First-principles data

With r²SCAN on r²SCAN+rVV10 geometries, we obtain for a surface N atom (bonded to 2 H and Si, and to Al of the adsorbate; donating an H bond to N; 0.1 Å below the adsorbate-free surface's top heavy atom) beside intact adsorbed AlMe3 on Si(100)(2×1) with 0.5 ML NH2 and 0.5 ML H paired on each dimer, with NH2 confined to one side of the row (coverage 0.85 per nm²) a Bader charge of N (ground state) of -1.71 e and a Bader charge of N (with the core hole, counting its charge) of -1.50 e.
With r2SCAN, we obtain for Ti in an interstitial position (Ti_i) in gallium mononitride (GaN) (charge +4) a Bader charge of N (one atom 1.8 Å from the defect's centre) of -1.47 e, a Bader charge of N (mean over 2 atoms 2.0 Å from the defect's centre) of -1.60 e, a Bader charge of N (mean over 2 atoms 2.3 Å from the defect's centre) of -1.63 e, a Bader charge of Ga (mean over 2 atoms 2.5 Å from the defect's centre) of 1.58 e, a Bader charge of Ga (mean over 3 atoms 2.6 Å from the defect's centre) of 1.56 e and a Bader charge of N (one atom 2.7 Å from the defect's centre) of -1.61 e.
With r²SCAN on r²SCAN+rVV10 geometries, we obtain for an N atom (bonded to 2 C and Hf) of intact adsorbed Hf(NMe2)4 on hydroxylated (111)-oriented MgO slab with 13.1 bridged OH groups per nm² (coverage 1.09 per nm²) a Bader charge of N (ground state) of -1.28 e, a Bader charge of N (with the core hole, counting its charge) of -1.21 e and an adsorbate's gain of Bader electrons with the core hole (which overstates the charge transfer) of 0.14.
Calculations on an N atom (bonded to 2 C and Sn, and to Ga of the surface) of intact adsorbed Sn(NMe2)4 on bare GaAs(110) (coverage 0.74 per nm²) with r²SCAN on r²SCAN+rVV10 geometries (remark: partly dissociated, with a bond stretched by over 18%) yield a Bader charge of N (ground state) of -1.26 e, a Bader charge of N (with the core hole, counting its charge) of -1.21 e and an adsorbate's gain of Bader electrons with the core hole (which overstates the charge transfer) of 0.33.
With r²SCAN on r²SCAN+rVV10 geometries, we obtain for an N atom (in a molecule with no bond to the surface; bonded to 2 C and Ta; N-C 1.44 to 1.45 Å, N-Ta 2.03 Å; one of 4 alike) of intact adsorbed Ta(NMe2)5 on hydroxylated α-Al2O3(0001), with 15.3 bridging OH per nm² (coverage 0.73 per nm²) a Bader charge of N (ground state) of -1.26 e, a Bader charge of N (with the core hole, counting its charge) of -1.20 e, an adsorbate's gain of Bader electrons with the core hole (which overstates the charge transfer) of 0.05 and a range of the initial-state N 1s shifts over the like atoms (highest less lowest) of 0.20 eV.
With r2SCAN, we obtain for N in an interstitial position (N_i) in trimolybdenum silicide (Mo3Si) in Pm-3n (most stable site, N next to 1 Si and 2 Mo) a Bader charge of N of -1.78 e and a Bader volume of N of 9.4 Å³.
With r²SCAN on r²SCAN+rVV10 geometries, we obtain for an N atom (bonded to 3 C and Al) of intact adsorbed AlH3(NMe3) on bare Mo(110) (coverage 0.89 per nm²) (remark: at best metastable, as a reacted form is lower) a Bader charge of N (ground state) of -1.30 e.